Simulation summary

TaMoIrRh (Pmmm) by r2SCAN+rVV10 → calculated energy gap 0.00 eV
TaNbS4 (R3m), 2 + 2 superlattice by LDA → calculated energy gap 0.00 eV
MgZnS2 (P3m1), 2 + 2 superlattice by HISS → calculated energy gap 4.27 eV
InAl2GaAsPSb2 (P1), 1 + 1 superlattice by MN15 → calculated energy gap 2.78 eV
cubic CaNbO₃ by TASK → calculated energy gap 0.00 eV
Zn₂In₂As₂SeS (#6), superlattice with a 1 + 1 repeat by evGW@r2SCAN → calculated energy gap 1.00 eV
BaSrMg₂O₈ (barium strontium magnesium oxide) (#5), superlattice with a 1 + 1 repeat by TASK → calculated energy gap 3.92 eV
ZrCuGa (P63/mmc) by LDA → calculated energy gap 0.00 eV
Zn2SeS (P4/mmm), 1 + 1 superlattice by v2-sregTM → calculated energy gap 0.00 eV
CePtSi (cerium platinum silicide) (#109) by HSE12s → calculated energy gap 0.00 eV [experiment: band gap 0 eV (a metal, no gap)]
Fe3AlGe2 (P4/mmm) by HSE06 → calculated energy gap 0.00 eV
intermetallic CuRuAl₂ (#123), superlattice with a 4 + 4 repeat by HSE06 → calculated energy gap 0.00 eV
Ca₂Mg₄Se₃S₃ (#13), superlattice with a 2 + 2 repeat by r2SCAN → calculated energy gap 2.91 eV
USbAsO6 (Cm), 1 + 1 superlattice by HSE06+D3(BJ) → calculated energy gap 2.94 eV
intermetallic Fe₄Ni₂AlGa (#115), superlattice with a 1 + 1 repeat by TPSS → calculated energy gap 0.00 eV
wurtzite ZnO (P63mc) by PBEsol → calculated energy gap 0.70 eV [experiment: band gap 3.44 eV]
ZrPdPtSiGe (C222), 1 + 1 superlattice by TPSS → calculated energy gap 0.00 eV
intermetallic AgNi (#65) by EV93 → calculated energy gap 0.00 eV
Co3Ni (P4/mmm) by HSE06 → calculated energy gap 0.00 eV
intermetallic MnFeNi₄Ga₂ (#123) by PBEsol → calculated energy gap 0.00 eV
ReSTe (#216) by PBEsol (remark: doubtful: the gap is so narrow that the bands may be crossed or inverted) → calculated energy gap 0.08 eV
CuHg₂GaS₄ (copper mercury gallium sulfide) (#121) by HSE06 → calculated energy gap 1.05 eV
Fe₂PtPdSiGe (#99), superlattice with a 2 + 2 repeat by PBEsol+DMFT → calculated energy gap 0.00 eV
intermetallic InSnBi (#156) by PBEsol → calculated energy gap 0.00 eV
MgYCuP₂ (magnesium yttrium copper phosphide) (#156) by HSE12s → calculated energy gap 0.80 eV
Sc₂SbS (#166) by rMS-RPBEl → calculated energy gap 0.00 eV
intermetallic Zr₈Rh₂CuAg (#47), superlattice with a 1 + 1 repeat by mBEEF → calculated energy gap 0.00 eV
Ta4Al3Si3 (P2/m), 1 + 1 superlattice by LDA → calculated energy gap 0.00 eV
TaPtSe3Te (P3m1) by HISS → calculated energy gap 0.00 eV
Ga₂Al₂P₃Sb (#156) by HSEsol → calculated energy gap 0.46 eV
intermetallic Ti₄MnCr (#67), superlattice with a 2 + 2 repeat by v2-sregTM → calculated energy gap 0.00 eV
1T-stannic selenide (#164) by v2-sregTM → calculated energy gap 0.94 eV [experiment: band gap 1.0 eV (CdI2 type (C6), indirect)]